First-principles data

Q: What does PBEsol + Boltzmann transport with a constant mean free path give for AgMo6Se8 (R-3) (r2SCAN structure) (remark: the same calculation in r2SCAN missed its lab check)?
A: The ordinary RH (B ∥ a, B → 0, 295 K) is -1.85 ×10⁻¹⁰ m³/C, the initial slope dρ_H/dB of the ordinary Hall resistivity at 295 K for B ∥ c (negative if electron-like) is -8.40 ×10⁻¹⁰ m³/C and the orientation-averaged normal Hall coefficient at 295 K (low field, negative for n-type conduction) is -4.04 ×10⁻¹⁰ m³/C.

Task: estimate the DFT (LDA) result for polar orthorhombic (Pca21) Hf0.5Zr0.5O2 with Gd on 6.25% of the cation sites and compensating vacancies on 1.56% of the O sites (clamped to the polar phase's (001) plane at -2% biaxial strain, in its own lowest orientation, one quasi-random Hf15Zr15Gd2O63 cell) (remark: not checked against measurements).
Answer: relative energy with respect to the ferroelectric Pca2_1 film -24.5 meV per formula unit

Task: estimate the B2GP-PLYP-D3(BJ)//ωB97X-D3(BJ) result for the SiHF2⁻ + H dissociation channel of electron attachment to an isolated SiH2F2 molecule (remark: not checked against measurements).
Answer: reaction threshold energy from thermochemistry at 0 K 2.40 eV

Task: estimate the PBEsol ΔSCF on r2SCAN+rVV10 geometries result for a surface Al atom (bonded to 3 O, and to F of the adsorbate; 0.2 Å above the adsorbate-free surface's top heavy atom) beside reacted SiMe3F (split into C2H6FSi (on Al and O) and CH3 (on Al)) on bare alpha-Al2O3 (0001) (areal coverage of 0.73 per square nanometer) (remark: its lab check passed, but had no case like this; its calibration, in a metal, may not carry over; other products may be lower).
Answer: BE(Al 2p3/2) relative to E_vac of the surface prior to adsorption (single-line experimental calibration) 78.83 eV

Task: estimate the r2SCAN+rVV10 result for wurtzite Al0.75Sc0.25N co-doped with Mg on 4.17% of cation sites and O on 4.17% of anion sites (0 GPa, one Al34Sc12Mg2N46O2 quasirandom supercell, lowest of the unconstrained ferroelectric switching paths found, 48 formula units).
Answer: V‡ per cation site 22.76 Å^3, axial ratio c/a of the saddle-point configuration 1.528 and calculated bandgap energy (at the transition state) 3.01 eV

Q: What does r2SCAN with a full core hole give for an O atom (neighbours Zn at 1.94 Å (which has 4 O), Zn at 1.96 Å (4 O), In at 2.00 Å (4 O); 3.72 Å from the defect) at an O vacancy (charge 0; the missing O was bonded to 1 In, 1 Ga and 1 Zn; nearest metals Zn at 1.7 Å, In at 1.7 Å, Ga at 2.8 Å, In at 3.1 Å and Ga at 3.3 Å) in underdense amorphous InGaZnO4 of density 5.24 g/cm³ (convolved with a 1 eV broadening function, energies calibrated on the observed peak of ZnO) (remark: not checked against measurements; a learned potential made the glass)?
A: The cross section at the 1st of 2 maxima in the O K-edge NEXAFS spectrum is 1.06 Mb and the O K-edge XAS intensity at the top of peak 2 of 2 (as a cross section) is 0.40 Mb.

Q: What does ωB97M-V//ωB97X-D3(BJ) give for the gas-phase ion-pair formation e⁻ + Mo(NtBu)2(NMe2) → Mo(NtBu)2⁺ + NMe2⁻ + e⁻ (remark: not checked against measurements)?
A: The reaction threshold energy from thermochemistry at 0 K is 9.40 eV.

Q: What does DD-RSH-CAM give for In on Nb's site in ferroelectric LiNbO3 (R3c) (remark: the carriers may be the host's own; a charge may not be stable; a further charge may be stable)?
A: The q_max (stable charge states) is 4 e.

Q: What does rev-vdW-DF2 give for H2* on Si-terminated tetragonal MoSi2(112) precovered with 12.1 Si*/nm² (supercell area of 1.24 nm²) (remark: this method missed its lab check on clean surfaces)?
A: The adsorption energy E_ads (negative = bound) is -0.07 eV and the change in adsorption energy relative to the clean surface (positive = weaker binding) is -0.01 eV.

Q: What does r2SCAN+rVV10 give for isobutane adsorbed on bare Cu(111) (associative (non-dissociative) adsorption at 1.14 nm⁻²)?
A: The net charge of the adsorbed species by Bader partitioning is -0.03 e and the ΔΦ_ads is -0.43 eV.

Task: estimate the r2SCAN+rVV10 result for wurtzite GaN with Sc on 8.33% of the cation sites ((0001) film at -1% biaxial strain, one quasi-random Ga44Sc4N48 cell, uniform polarization reversal through the layered hexagonal structure).
Answer: c-axis spontaneous polarization, half the polarization change on switching 134.6 μC/cm2, average anion displacement during polarization switching, measured against the cations 1.300 Å and path-averaged effective charge of an anion -2.94 e

Q: What does HISS give for regular Zn-O bond near the a-HfO2/a-InGaZnO4 interface (0.4 Å into the amorphous HfO2 from interface 1, total charge 0, reaction: among the atoms of Zn-O + HF, a step that breaks Ga-O, Ga-O, Zn-O, Zn-O, O-H, Hf-O and Hf-O and forms Zn-O, O-H and Hf-O) (remark: one path at one site in one model; a more direct path may be much lower; more than one step, with one saddle converged; not checked against measurements)?
A: The ΔETS vs. neutral site + HF(g) is 0.80 eV.

Q: What does RPBE//r2SCAN+rVV10 give for the etch step (*Si)2(*SiH)SiF + HF(g) + HF(g) → (*Si)2SiF2 + *SiH2 + HF(g) (HF breaking the Si-Si dimer bond, with a second HF as the proton's relay) on Si(100)(2×1)-H, one H atop each dimer atom (1.18 nm² supercell) (remark: r2SCAN+rVV10 missed its lab check on barriers)?
A: The activation energy from the adsorbed state is 1.54 eV and the ETS relative to the separated reactants is 1.29 eV.

Q: What does DFT-PBEsol give for wurtzite AlN alloyed with In at 8.33% of the cation sites (0 GPa, one Al44In4N48 quasirandom supercell, lowest of the unconstrained ferroelectric switching paths found, 48 formula units) (remark: not checked against measurements)?
A: The polarization reversal barrier is 90.8 meV per formula unit.

Q: What does r2SCAN+rVV10 give for a vacuum-separated ZrO2 (101) slab containing 8 cation planes and constructed from the non-centrosymmetric orthorhombic structure (space group Pca2_1) (polarization axis c, -3% applied biaxial strain, adsorbate-free, faces identified by their as-cleaved polarity) (remark: not checked against measurements; the film left that phase as it relaxed, and what it became depends on the search)?
A: The mean d(M–O_2c) at the P⁺ surface is 2.05 Å, the average net atomic charge (Bader) of oxygen with 2 cation neighbors at the polarization's positive face is -1.24 e, the mean d(M–O_3c) at the P⁺ surface is 2.15 Å and the average net atomic charge (Bader) of oxygen with 3 cation neighbors at the polarization's positive face is -1.30 e.

Task: estimate the ωB97X-D3(BJ) result for gaseous Ru(C4H6)(CO)3⁺ (doublet, cation of: (butadiene)tricarbonylruthenium).
Answer: zero-point energy 3.130 eV

Q: What does ωB97M-V/SMD//B3LYP-D4 give for F⁻ attack on SiH2(SiH3)–H (molecular model of silicon) in water with rupture of the Si–H bond (3 additional explicit H₂O, etchant at 1 mol L⁻¹, associative reaction path) (remark: this method missed its lab check)?
A: The contribution of the gas-phase electronic energy to Δ‡G at T = 25 °C is 7.6 kJ/mol, the contribution of implicit solvation to the free energy of activation at 25 °C is 56.8 kJ/mol, the zero-point component ΔE_ZPE of the Gibbs activation energy at 25 °C is 0.5 kJ/mol, the thermal enthalpy contribution to the Gibbs free energy of activation at 25 °C is -1.6 kJ/mol and the activation entropy term −TΔS‡ at 25 °C is 50.8 kJ/mol.

Q: What does DFT-r2SCAN give for rock salt Al0.83Sc0.17N with La on 4.17% of the cation sites (stress-free, one quasi-random Al38Sc8La2N48 cell) (remark: not checked against measurements)?
A: The unit-cell edge length a is 4.218 Å.

Q: What does CCSD(T)//ωB97X-D3(BJ) give for gaseous AlCl (name: aluminium monochloride) (remark: not checked against measurements; more diffuse functions might bind the anion more)?
A: The adiabatic EA is 0.14 eV and the E(neutral) − E(anion) at the anion's equilibrium geometry is 0.23 eV.

Task: estimate the DFT-HSE06 result for the lanthanum vacancy in hexagonal lanthanum oxide (charge -2, spin 1/2, about Cs symmetry, nucleus: O with 1 O at 2.41 Å and 6 La at 2.73 to 2.87 Å, with the most spin) (remark: this charge is never the stable one; the state is in doubt).
Answer: ¹⁷O isotropic hyperfine coupling constant -55.1 MHz, ¹⁷O axial hyperfine parameter b with A∥ = a + 2b -102 MHz, ¹⁷O quadrupole coupling constant -11.9 MHz, asymmetry parameter η 0.07, Voronoi atomic spin population ρ 0.682 electrons and PAW-sphere s spin population of the atom 0.012 electrons

Task: estimate the scalar-relativistic CCSD(T) result for an isolated pair of neutral N and Tl atoms (lowest electronic state found, relative to the separate atoms) (remark: not checked against measurements; lacks spin-orbit coupling, which matters here).
Answer: interatomic potential energy U(r) at r = 1.4 Å 8.151 eV, interatomic potential energy U(r) at r = 1.5 Å 4.338 eV, interatomic potential energy U(r) at r = 1.6 Å 2.078 eV, interatomic potential energy U(r) at r = 1.8 Å -0.114 eV and interatomic potential energy U(r) at r = 2 Å -1.071 eV

Q: What does LAK + Landauer transport give for the Σ57 (227)[1-10] symmetric tilt grain boundary in bcc W (remark: the same calculation in r2SCAN missed its lab check)?
A: The resistance–area product (RA) is 1.64 fΩ m², the R̄ is 55.4 % and the area-normalised Landauer conductance, G/A is 0.3376 ×10¹⁵ S/m².

Q: What does HSE06 on r2SCAN geometries give for a Ga atom (neighbours O at 1.82, 1.84 and 1.96 Å; H at 1.59 Å; nearest metal In at 3.20 Å; 1.59 Å from the defect) at an O vacancy holding two H (charge +2; as one H on metal and a hydroxyl; the missing O was bonded to 2 In and 2 Ga; nearest metals Ga at 1.8 Å, Ga at 2.2 Å, In at 2.4 Å, In at 2.5 Å and Zn at 3.5 Å) in amorphous In-Ga-Zn oxide (In:Ga:Zn = 4:2:3) (remark: such values missed their lab check; a learned potential made the glass)?
A: The nuclear quadrupole coupling constant C_Q of ⁷¹Ga is 27.0 MHz and the electric field gradient asymmetry parameter is 0.46.

Task: estimate the optB88-vdW//rev-vdW-DF2 result for an adlayer of atomic F on Al/Co-terminated CoAl(110) (0.91 nm² cell) (remark: not checked against measurements; the surface itself rearranges; at best metastable in rev-vdW-DF2).
Answer: adsorbate formation energy averaged over the layer, 15.4 nm⁻², with the chemical potential set by F2(g) -3.66 eV

Task: estimate the B3LYP-D4/C-PCM with no outer waters result for [Ag(C3H4N2)(H2O)3]+ in water (roughly tetrahedral, singlet, ligand bound by 1 ring N, protonated at ring N; ligand, in any protonation state: pyrazole).
Answer: Ag-N(ring) coordination bond length 2.179 Å, d_min(Ag–OH2) 2.463 Å and length of the longest silver–water bond 2.488 Å

Q: What does rev-vdW-DF2 give for gaseous Ga2(OSiMe3)2Cl4 (from the crystal with space group P21/c, 2 formula units per primitive cell, hypothetical packing copied from the Al analogue)?
A: The total dipole moment is 0.00 D, the lowest harmonic frequency is 18 cm⁻¹, the average Ga-Cl bond distance is 2.142 Å, the average Ga-O bond distance is 1.922 Å and the mean bridged Ga-Ga distance is 2.878 Å.

Task: estimate the DFT-r2SCAN result for a substitutional sulfur impurity at the oxygen site in cubic indium oxide (charge +2, atom: O with 1 S at 1.68 Å and 2 In at 2.27 to 2.29 Å, 1.7 Å from the defect).
Answer: ground-state q_Bader(O) -1.18 e and defect-induced change in the Bader charge on oxygen 0.11 e

Q: What does DFT-r2SCAN give for W substituting for Al at the Σ3 (112)[1-10] symmetric tilt grain boundary in CsCl-type NiAl (most stable site, one solute atom per 0.80 nm²)?
A: The distance from the W solute to the nearest Ni atom is 2.46 Å, the distance from the W solute to the nearest Al atom is 2.56 Å, the Bader charge of the W solute is -0.07 e and the Voronoi cell volume of the W solute is 12.4 Å^3.

Task: estimate the DFT-r2SCAN result for wurtzite Al0.75Sc0.25N with Ti on 18.8% of the cation sites and compensating vacancies on 6.25% of the cation sites (stress-free, one quasi-random Al24Sc12Ti9N48 cell).
Answer: longitudinal acoustic velocity along c (open circuit) 7.49 km s⁻¹

Task: estimate the ωB97M-V/SMD//B3LYP-D4 result for the rupture of the Si–N linkage upon NH2O⁻ attack on Si(NHSiH3)2(OH)–NHSiH3 (a molecular model of silicon nitride) in aqueous media (3 additional explicit H₂O, etchant at 1 mol L⁻¹, associative reaction path) (remark: this method missed its lab check).
Answer: electronic complexation energy (reactant complex minus separated reactants) -77.2 kJ/mol, electronic energy of the Si–O bond-forming first transition state with respect to the separated reactants -43.6 kJ/mol, first-intermediate (adduct) electronic energy relative to the free reactants -71.2 kJ/mol, electronic energy of the second transition state (hydrogen transfer) with respect to the isolated reactants -41.0 kJ/mol, ΔE_elec of INT2 (adduct) vs. separated reactants -50.7 kJ/mol and electronic energy of TS3 (Si-N bond cleavage) relative to the separated reactants -43.2 kJ/mol

Q: What does LAK + Boltzmann transport give for RuAl(110) (CsCl structure type) with a single H atom adsorbed per surface supercell (surface cell area 101 Å²) (remark: the same calculation in r2SCAN missed its lab check on pure metals)?
A: The drift-momentum loss fraction 1 − p on electron scattering (specular = 0) is 0.466, the excess resistivity × film thickness per surface, thick-film limit, mean over current directions is 5.10 μΩ cm nm, the (ρ − ρ_bulk)·d per surface of a thick film, current parallel to [001] is 0.81 μΩ cm nm, the (ρ − ρ_bulk)·d per surface of a thick film, current parallel to [1-10] is 9.40 μΩ cm nm, the diffuse scattering cross section per defect is 5.8 Å² and the ρt (defective) − ρt (clean), scaled to an areal defect density of 1 nm⁻² is 0.64 μΩ cm nm.

Q: What does HISS give for interstitial oxygen in amorphous indium gallium zinc oxide (In:Ga:Zn = 1:1:2) (Fermi energy at the conduction band edge, ½O2 reference, site relaxing to an O–O peroxide dimer in the 0 charge state, with Ga at 1.96 Å and Zn at 2.06 Å on one end, Ga at 1.88 Å and Zn at 1.93 Å on the other) (remark: a learned potential made the glass; not checked against measurements, and a related check on crystals missed; one site in one model)?
A: The formation energy in charge state 0 is 1.04 eV and the formation energy in charge state -2 is -2.61 eV.